Calculated properties

DFT-PBEsol run on zinc blende AlP (space group F-43m) finished: mean electronic relative permittivity = 8.305, mean lattice thermal conductivity at 300 K = 82.68 W/(m K), mean lattice thermal conductivity at 300 K with a single isotope of each element = 82.68 W/(m K), long-wavelength refractive index (mean over directions) = 2.882, birefringence (extraordinary less ordinary index) = 0.000; vs expt.: electronic permittivity 7.5 (300 K), thermal conductivity 0.9 W/(cm K), or 90 W/(m K) (zincblende), refractive index 3 (zincblende, at 500 nm)
vdW-DF2 run on SnBi4S7 (space group P-3m1), -2.4% uniaxial strain along [11-20] finished: theoretical band gap = 0.7 eV
WC run on SrLiBi (space group P63/mmc) finished: hole mass (harmonic mean over directions) = 0.097 m_e
HSE03 run on Mg2SSe (space group R-3m) finished: theoretical band gap = 2.7 eV
DFT (r2SCAN) run on AlGa3P2Sb2 (space group C2), -2% biaxial strain in the (100) plane finished: energy relative to the unstrained cell = 7.241 meV/atom, mean in-plane stress, positive in tension = -2.454 GPa
DFT (r2SCAN) run on SrAuSn3 (space group I4mm) finished: density of states within about 0.2 eV of the Fermi level = 0.259 states/eV per atom, Drude plasma energy (mean over directions) = 4.664 eV, Drude plasma energy (in the basal plane) = 5.521 eV, resistivity times mean free path, ρλ (mean over directions) = 24.24 10⁻¹⁶ Ω m², resistivity times mean free path, ρλ (in the basal plane) = 17.84 10⁻¹⁶ Ω m², resistivity times mean free path, ρλ (along c) = 85.76 10⁻¹⁶ Ω m²
DFT-PBEsol run on Ti2NbWN2 (space group P4mm) finished: lowest optical phonon at the zone centre (negative if imaginary) = 83.92 cm⁻¹
DFT-PBEsol run on rhombohedral LaFeO3, -2.4% biaxial strain in the (0001) plane finished: net magnetic moment = 0.5 μB/atom; vs expt.: unstrained LaFeO3 (orthorhombic perovskite, Pnma): saturation moment per atom 0.0088 μB (single crystal, in a saturating field, weak ferromagnetic moment of canted antiferromagnet, bulk)
DFT-PBEsol run on ZrCrN (space group P4/nmm) finished: elastic constant C33 = 449.1 GPa, elastic constant C44 = 62.13 GPa, Poisson's ratio (Hill average) = 0.305, longitudinal speed of sound in a polycrystal = 7.503 km/s, transverse speed of sound in a polycrystal = 3.977 km/s, elastic Debye temperature = 579.7 K
hybrid DFT (HSE06) run on Si6CSn4Ge (space group P1) finished: theoretical band gap = 0.4 eV
DFT-PBEsol run on HgIn2Te3Se (space group Cm) finished: mean electron effective mass = 0.07 m_e
DFT-PBEsol run on YGa3N4 (space group I-42m) finished: volume = 13 Å³/atom
GAM run on gamma-TiCu (space group P4/nmm) (remark: without LO-TO splitting) finished: highest zone-center phonon frequency = 311 cm-1
hybrid DFT (HSE06) run on Cd3Zn3S2Se4 (space group P3m1), +1.6% uniaxial strain along [1-100] finished: mean transverse strain = -0.498 %
DFT (r2SCAN) run on Mg3ZrPd4 (space group P4/mmm) finished: density of states within about 0.2 eV of the Fermi level = 0.487 states/eV per atom
DFT (r2SCAN) run on Ga5AlSb6 (space group C222) finished: formation energy = -0.2 eV/atom